Simulation summary

CaPd2Au4 (space group I4/mmm), (101) surface, 4.2 Å film / r2SCAN (remark: doubtful) / density of states N(E) averaged over approximately E_F ± 0.2 eV: 0.390 states/eV per atom
Fe2CuAl3, (110) film, about 8 Å thick, with Mn for the outermost Cu / HSE12s / density of states N(E) averaged over approximately E_F ± 0.2 eV: 0.220 states/eV per atom / spin polarization near E_F: -1.48 % / largest atomic spin magnetic moment: 4.149 μ_B
tetragonal PdPtGe (space group I-4m2), (100) facet, film 4.0 angstroms in thickness / LDA (remark: doubtful) / density of states N(E) averaged over approximately E_F ± 0.2 eV: 0.493 states/eV per atom
tetragonal Co4PtNi4 (space group I4/mmm), (110) facet, film 5.3 angstroms in thickness / PBEsol / density of states N(E) averaged over approximately E_F ± 0.2 eV: 1.469 states/eV per atom / spin polarization near E_F: -75.63 % / largest atomic spin magnetic moment: 1.963 μ_B
tetragonal RuB (space group I41md), (110) facet, film 7.0 angstroms in thickness / optPBE-vdW / density of states N(E) averaged over approximately E_F ± 0.2 eV: 0.788 states/eV per atom
hexagonal RhZn2Ga (space group P63/mmc), (0001) facet, film 15.8 angstroms in thickness / LDA / density of states N(E) averaged over approximately E_F ± 0.2 eV: 0.471 states/eV per atom
Co5NiGa6, thin (010)-oriented layer, thickness ≈ 12 Å, indexed as {110} in the underlying cubic cell, Fe substituted for the outermost Co / r2SCAN / density of states N(E) averaged over approximately E_F ± 0.2 eV: 0.437 states/eV per atom / spin polarization near E_F: -9.35 % / largest atomic spin magnetic moment: 2.700 μ_B
SrCa2Ga2 (space group I4/mmm), (100) surface, 7.3 Å film / PBEsol / density of states N(E) averaged over approximately E_F ± 0.2 eV: 1.136 states/eV per atom